First-principles data

Task: estimate the mBEEF result for HgHf2Ti (#123) (remark: doubtful).
Answer: mean density of states in a window of roughly ±0.2 eV centred on E_F 0.944 states/eV per atom